DFT results

monoclinic hafnia, W_Hf-Va_O pair, charge -2, spin 1, on the O site with 3 Hf at a mean 2.08 Å, about C1 symmetry, nucleus: Hf with 7 O at 2.05 to 2.26 Å, 3.73 Å from the atom with the most spin by DD-PBE0 on HSE06 geometries (remark: hardly checked against measurements for such a metal; the ground state is unsure; the isotropic part lacks core polarization) => A_iso(¹⁷⁷Hf) 5.59 MHz, ¹⁷⁷Hf anisotropic hyperfine parameter b (A∥ = a + 2b) 0.29 MHz